Calculated properties

## dissociative electron attachment to gas-phase SiH(vinyl) yielding SiH⁻ and neutral C$_{2}$H$_{3}$
B2GP-PLYP-D3(BJ)//ωB97X-D3(BJ) results
remark: not checked against measurements
thermochemical onset at 0 K: 2.45 eV

## Si (space group Fd-3m), slip by 1/6[11-2] on (111), in the glide set, with 2×10²⁰ free holes per cm³
DFT (r2SCAN) results
remark: not checked against measurements
γ$_{usf}$ with in-plane atomic positions held fixed and relaxation along the plane normal: 1853 mJ/m²
u$_{max}$/u$_{slip}$ on the γ-line, with relaxation only perpendicular to the slip plane: 0.5
τ$_{max}$ (relaxed only along the normal): 27.32 GPa
generalised stacking fault energy at complete slip, with relaxation restricted to the normal direction: 50.5 mJ/m²

## gaseous H5B3N3 (SMILES [B]1NBNBN1)
ωB97M-V//ωB97X-D3(BJ) results
remark: not checked against measurements
EA (adiabatic): 0.31 eV

## BPSG with an atomic ratio B:P:Si = 3:2:14 (modeled as Si$_{28}$B$_{6}$P$_{4}$O$_{75}$), reaction P-O + H2 → P-H + H-O of one molecule with one P-O bond, at one 1.58 Å bond picked for a low transition state, with the attacked P bonded to 4 O, and the leaving O to 1 P and 1 Si at an angle of 122° to the bond
r²SCAN+rVV10 results
remark: the glass is a bond-switching model
ZPE correction to the energy of the unreacted molecule next to the bond (relative to the free gas and bare glass): 0.08 eV

## Gd-substituted Ga$_{0.75}$Sc$_{0.25}$N in the layered hexagonal phase, kept flat, with Gd at 12.5% cation-site occupancy, stress-free, one quasi-random Ga30Sc12Gd6N48 cell
r²SCAN+rVV10 results
remark: not checked against measurements
cell length a: 3.504 Å
c: 4.661 Å

## B at the [0001] Σ13 (31-40) symmetric tilt grain boundary in hcp Ru, substituting for Ru 0.6 Å from the boundary plane, one solute atom per 0.83 nm²
DFT (r2SCAN) results
remark: this method missed its lab check
segregation energy relative to an interstitial site in bulk Ru (negative = favorable segregation): -1.23 eV

## IrO(MeCp) adsorbed on Ir(211)
RPBE//rev-vdW-DF2 results
remark: the same calculation in rev-vdW-DF2 missed its lab check
E$_{f}$ (vs. Ir(s), CH$_{4}$(g), H$_{2}$O(g), H$_{2}$(g)): 7.14 eV

## non-crystalline Al$_{2}$O$_{3}$ with 7.2 surface OH groups per square nanometer, reaction [C5H5N]* + Mo(CO)6 → [C5H5N]Mo(CO)5* + CO at a full inhibitor layer of pyridine (bound by pyridine → pyridine*; 0.9 per nm²), 1.11 nm² cell, gas at 10 Pa
transition-state theory on optB88-vdW//r²SCAN+rVV10 results
remark: not checked against measurements; a product has no bond to the surface, and might desorb; from a constrained structure, not a true saddle; one patch of a glass that a learned potential made; other bonds change too; the slab has a lower form; with estimated vibrations
log10 of the net turnover frequency in s⁻¹ at 150 °C, neglecting competing reactions: -17.0
log10 of the net turnover frequency in s⁻¹ at 250 °C, neglecting competing reactions: -13.8
log10 of the net turnover frequency in s⁻¹ at 350 °C, neglecting competing reactions: -11.6

## C$_{2}$H$_{6}$ on the (111) surface of copper
optB88-vdW//rev-vdW-DF2 results
remark: the same calculation in rev-vdW-DF2 missed its lab check on binding energies
harmonic Gibbs free energy of adsorption at 10 Pa and 200 °C: 0.65 eV
harmonic Gibbs free energy of adsorption at 10 Pa and 300 °C: 0.83 eV
harmonic Gibbs free energy of adsorption at 10 Pa and 400 °C: 1.01 eV

## amorphous-phase In$_{2}$O$_{3}$, O atom (neighbours In at 2.09 Å (which has 5 O), In at 2.12 Å (5 O), In at 2.23 Å (7 O)), defect-free, quenched sample 1, 1 eV broadening, energy scale calibrated to ZnO's measured peak
r²SCAN with a full core hole results
remark: such values missed their lab check; a learned potential made the glass
O K-edge absorption threshold (taken at a cross-section of 0.25 Mb): 530.99 eV
centroid energy of the O K-edge absorption spectrum between 528 and 548 eV: 538.48 eV
X-ray absorption peak energy E$_{p}$ (O K edge, 1st of 4 peaks): 532.7 eV
energy of the 2nd of 4 peaks in the O K-edge XANES: 536.6 eV
hν at O K-edge XAS peak 3 of 4: 539.3 eV
position of the 4th of 4 absorption peaks at the O K edge: 546.3 eV

## [In(CH$_{2}$N$_{5}$)(CH$_{3}$N$_{5}$)(OH)(H$_{2}$O)$_{3}$]⁺ cation in water, octahedral, singlet, ligand bound by 2 ring N, protonated at ring N; ligand, in any protonation state: 5-aminotetrazolate
ωB97M-V/SMD//B3LYP-D4 with 12 explicit outer waters results
total intrinsic atomic orbital (IAO) charge on the outer waters: 0.22 e

## amorphous SiO$_{2}$ (OH/Si = 1/6, modeled as Si$_{36}$O$_{75}$H$_{6}$), one Kr atom, at one cell's bottleneck, in a ring of 12 Si and 12 O atoms, centred 2.28 Å from the nearest atom of the undisturbed glass, closest contact Kr to O 2.83 Å
r²SCAN+rVV10 results
remark: the glass is a bond-switching model
hop distance over the barrier: 3.9 Å
greatest start-to-end displacement of an atom of the glass matrix in the activated hop: 0.9 Å
migration energy E$_{m}$ for that individual jump from its shallower side, computed with coarser settings: 0.05 eV
single-jump E$_{a}$ from the more stable side (coarser settings): 0.98 eV

## gas-phase dissociative electron attachment e⁻ + SrCp → Sr + Cp⁻
PBE0-D3(BJ)//ωB97X-D3(BJ) results
remark: not checked against measurements
thermochemical onset at 0 K: 1.32 eV

## anatase-phase TiO$_{2}$ in which 2 Al and 1 Mo replace Ti atoms in a cell of 8 formula units, lowest arrangement found, stress-free, space group Cm, the ideal anatase cell's axes a ≤ b
DFT-LDA results
remark: the same calculation in r2SCAN+rVV10 missed its lab check
soft phonon frequency for polarization along a: 211 cm⁻¹
polar soft-mode frequency ω$_{SM}$ along b: 318 cm⁻¹
soft-mode frequency ω$_{s}$ in the c direction: 258 cm⁻¹
a-axis soft-mode contribution normalized to the a-axis ionic dielectric constant: 0.23
fractional soft-mode contribution to ε$_{ion}$ along b: 0.19
Δε$_{soft}$/ε$_{ion}$ along c: 0.17

## the reaction Mo(N(CH3)2)4(g) + 20/3 O3(g) → Mo(s) + 8 CO2(g) + 12 H2(g) + 4 NO(g)
ωB97M(2) with measured sublimation enthalpies results
remark: the same calculation in ωB97M-V missed its lab check
ΔH$_{r}$ at 298 K: -41.43 eV

## reaction SiOCH(CH2N(CH3)2)(CH3)* → dmap* + Si* on Ni/Si-terminated NiSi(111) precovered with 7.8 O per nm², 1.16 nm² cell, dmap: 1-dimethylamino-2-propoxide
RPBE//rev-vdW-DF2 results
remark: not checked against measurements; the surface itself rearranges; the layer rearranges into a lower form than its reference; the layer has a lower arrangement that the search missed; the search may have missed a lower arrangement of the layer
ΔE$_{rxn}$ (species adsorbed separately): -0.47 eV